Calculated properties

| Crystal | Space group | Theory | Result |
|---|---|---|---|
| MgCo2Mn2O8 | Imm2 | r2SCAN+U and HSE06 | elastic constant (C44) 92.2 GPa; elastic constant (C55) 83.9 GPa; elastic constant (C66) 54.3 GPa |
| WMo3Se2S6 | P-6m2 | r2SCAN+rVV10 and r2SCAN | elastic constant (C11) 226 GPa; elastic constant (C12) 56.2 GPa; elastic constant (C13) 10.5 GPa; elastic constant (C33) 48.7 GPa; elastic constant (C44) 15.7 GPa |
| CsTi3O19P5 | No. 8 | DFT-r2SCAN | elastic constant (C46) 5.1 GPa |
| AgZnAsO4 | I-4 | DFT-r2SCAN | elastic constant (C11) 83.1 GPa; elastic constant (C12) 61.8 GPa; elastic constant (C13) 41.4 GPa; elastic constant (C33) 38.9 GPa; elastic constant (C44) 20.7 GPa; elastic constant (C66) 22.9 GPa |
| UCaLiF8 | No. 82 | r2SCAN+U and HSE06 | elastic constant (C11) 73.5 GPa; elastic constant (C12) 31.1 GPa; elastic constant (C13) 32.3 GPa; elastic constant (C33) 94.4 GPa; elastic constant (C44) 17.4 GPa; elastic constant (C66) 6.1 GPa |
| Y3LaO6 | No. 5 | DFT-r2SCAN | elastic constant (C46) -1.0 GPa |
| GaMg2AgS4 | No. 121 | DFT-r2SCAN | elastic constant (C11) 82.8 GPa; elastic constant (C12) 56.0 GPa; elastic constant (C13) 55.2 GPa; elastic constant (C33) 74.4 GPa; elastic constant (C44) 29.6 GPa; elastic constant (C66) 31.9 GPa |
| C5A3 (Al6Ca5O14) | - | DFT-r2SCAN | elastic constant (C44) 56.8 GPa; elastic constant (C55) 25.2 GPa; elastic constant (C66) 47.3 GPa |
| Zn2HgSe3 | No. 9 | r2SCAN+rVV10 and r2SCAN | elastic constant (C46) -8.7 GPa |
| MoO3 | Pc | r2SCAN+rVV10 and r2SCAN | elastic constant (C44) 19.4 GPa; elastic constant (C55) 46.1 GPa; elastic constant (C66) 51.7 GPa; elastic constant (C15) 3.6 GPa; elastic constant (C25) -1.2 GPa; elastic constant (C35) -0.1 GPa |
| MoSBr | No. 216 | DFT-r2SCAN | elastic constant (C11) 95.4 GPa; elastic constant (C12) 39.9 GPa; elastic constant (C44) 44.0 GPa |
| LaCuO3 | Ama2 | DFT-r2SCAN | elastic constant (C11) 294 GPa; elastic constant (C12) 78.5 GPa; elastic constant (C13) 91.6 GPa; elastic constant (C22) 205 GPa; elastic constant (C23) 85.9 GPa; elastic constant (C33) 159 GPa |
| SrTeS3 | Pna21 | r2SCAN+rVV10 and r2SCAN | elastic constant (C44) 8.6 GPa; elastic constant (C55) 14.2 GPa; elastic constant (C66) 22.9 GPa |
| NaNbS6 | Cc | DFT-r2SCAN | elastic constant (C46) -3.2 GPa |
| FeMnLiF6 | No. 150 | r2SCAN+U and HSE06 | elastic constant (C11) 113 GPa; elastic constant (C12) 49.8 GPa; elastic constant (C13) 54.3 GPa; elastic constant (C33) 91.7 GPa; elastic constant (C44) 36.5 GPa; elastic constant (C14) -8.8 GPa |
| CdSe | P63mc | r2SCAN+rVV10 and r2SCAN | elastic constant (C11) 74.4 GPa; elastic constant (C12) 47.4 GPa; elastic constant (C13) 40.0 GPa; elastic constant (C33) 83.1 GPa; elastic constant (C44) 12.2 GPa |
| Cr2CaO7 | No. 4 | DFT-r2SCAN | elastic constant (C11) 65.5 GPa; elastic constant (C12) 13.3 GPa; elastic constant (C13) 23.1 GPa; elastic constant (C22) 63.9 GPa; elastic constant (C23) 6.9 GPa; elastic constant (C33) 78.3 GPa |
| BiBa4SbO | No. 107 | r2SCAN+rVV10 and r2SCAN | elastic constant (C11) 67.9 GPa; elastic constant (C12) 22.9 GPa; elastic constant (C13) 20.7 GPa; elastic constant (C33) 54.9 GPa; elastic constant (C44) 17.6 GPa; elastic constant (C66) 26.7 GPa |
| K4BaSi3O9 | Ama2 | DFT-r2SCAN | elastic constant (C11) 120 GPa; elastic constant (C12) 41.7 GPa; elastic constant (C13) 35.5 GPa; elastic constant (C22) 106 GPa; elastic constant (C23) 33.7 GPa; elastic constant (C33) 97.7 GPa |
| CdHgS2 | No. 33 | r2SCAN+rVV10 and r2SCAN | elastic constant (C11) 82.6 GPa; elastic constant (C12) 55.3 GPa; elastic constant (C13) 48.1 GPa; elastic constant (C22) 82.1 GPa; elastic constant (C23) 48.0 GPa; elastic constant (C33) 93.9 GPa |
| CaBi2PdO6 | R3 | DFT-r2SCAN | elastic constant (C15) -17.9 GPa |
| MnTiO3 | R3c | r2SCAN+U and HSE06 | elastic constant (C11) 320 GPa; elastic constant (C12) 147 GPa; elastic constant (C13) 106 GPa; elastic constant (C33) 231 GPa; elastic constant (C44) 66.3 GPa; elastic constant (C14) 16.3 GPa |
| AlGaSb2 | No. 115 | r2SCAN+rVV10 and r2SCAN | elastic constant (C11) 107 GPa; elastic constant (C12) 22.0 GPa; elastic constant (C13) 41.2 GPa; elastic constant (C33) 87.8 GPa; elastic constant (C44) 42.3 GPa; elastic constant (C66) 23.4 GPa |
| NbInMg2O6 | No. 146 | DFT-r2SCAN | elastic constant (C15) -5.6 GPa |